At the r2SCAN+rVV10 level, Ta4MnC2S4 (space group P2/m) shows a calculated band gap of 0.00 eV.
In experiments on WTaCsO6 (defect pyrochlore, Fd-3m), the optical gap is 3.8 eV (powder, undoped). According to r2SCAN meta-GGA, WTaCsO6 (space group Ima2) has a calculated band gap of 3.55 eV.
According to r2SCAN+U, CrMg8Cu15O32 (space group C2/m) has a calculated band gap of 0.11 eV.
Experimentally, SiO2 (phase not stated) has a band gap of 9.0 eV (indirect). At the HSE06 hybrid DFT level, silica (space group P6222) shows a calculated band gap of 7.50 eV.
According to HSE06 hybrid DFT, DyCuW2O8 (space group P2/c) (remark: 4f levels left out) has a calculated band gap of 2.07 eV.
At the HSE06 hybrid DFT level, In31VP32 (space group P-43m) shows a calculated band gap of 1.64 eV.
According to r2SCAN+rVV10, CuAu-I AlGaAs2 has a calculated band gap of 1.45 eV.
According to DD-r2SCANH with spin-orbit coupling, ZrNa2S3 (space group C2/m) has a calculated band gap of 3.16 eV.
At the HSE06 hybrid DFT level, InZnLiF6 (space group P321) shows a calculated band gap of 6.61 eV.
At the G0W0 with spin-orbit coupling level, Be2ZnSe3 (space group Fdd2) shows a calculated band gap of 4.02 eV.
Measurements on Gd2Ti2O7 (Fd-3m) find a band gap of 3.5 eV (cubic pyrochlore). According to HSE06 hybrid DFT, pyrochlore gadolinium titanate has a calculated band gap of 4.47 eV.
According to r2SCAN+U, GdVF6 (space group Fm-3m) has a calculated band gap of 1.74 eV.